{"formula": "GaAl5SbAs5", "sg": "Pmm2", "case": "+4.5% shear strain between [100] and [010]", "xc": "HSE06", "remark": "doubtful", "CBM effective mass [mₑ]": 0.33}
{"formula": "MgCl2", "case": "sheet, +1% biaxial strain in its plane", "xc": "HSE12s", "CBM effective mass [mₑ]": 0.40}
{"formula": "rhombohedral MgSe", "sg": "R-3m", "xc": "MVS", "CBM effective mass [mₑ]": 0.28}
{"formula": "monoclinic Cs2BaPb2Te4", "sg": "C2/m", "xc": "HSE06", "CBM effective mass [mₑ]": 0.30}
{"formula": "trigonal TiW2O8", "sg": "P-3m1", "case": "in the ZrW2O8 lattice", "xc": "r2SCAN+rVV10", "CBM effective mass [mₑ]": 0.99}
{"formula": "Al2Ti2O7", "sg": "C2/c", "xc": "r2SCAN", "CBM effective mass [mₑ]": 2.63}
{"formula": "monoclinic C6H8As2O4S", "sg": "P21/m", "xc": "LDA", "remark": "doubtful", "CBM effective mass [mₑ]": 4.15}
{"formula": "C5H5FIN", "sg": "P21/m", "case": "at 3 GPa", "xc": "rVV10", "CBM effective mass [mₑ]": 1.20}
{"formula": "tetragonal AgCuAlInSe4", "sg": "I-4", "xc": "HLE16", "CBM effective mass [mₑ]": 0.19}
{"formula": "monoclinic K2Li2HfSe4", "sg": "C2/m", "xc": "HSE06", "remark": "doubtful", "CBM effective mass [mₑ]": 0.46}
{"formula": "PbMgSSe", "sg": "Cm", "xc": "r2SCAN", "CBM effective mass [mₑ]": 0.22}
{"formula": "In6AlN7", "sg": "I4/mmm", "xc": "r2SCAN", "CBM effective mass [mₑ]": 0.12}
{"formula": "tetragonal CaPbMo2O8", "sg": "I-4", "xc": "PBEsol", "CBM effective mass [mₑ]": 2.03}
{"formula": "monoclinic ordered In0.8Al0.2P0.6Sb0.2As0.2", "sg": "Cc", "case": "ordering with P1 symmetry, 100% of pairs unlike", "xc": "r2SCAN", "CBM effective mass [mₑ]": 0.07}
{"formula": "triclinic Cs2CdPbO4", "sg": "P-1", "xc": "r2SCAN", "CBM effective mass [mₑ]": 0.37}
{"formula": "orthorhombic CaMgTi4O10", "sg": "Amm2", "case": "ε_[001] = +0.5%, uniaxial", "xc": "r2SCAN", "remark": "doubtful", "CBM effective mass [mₑ]": 1.36}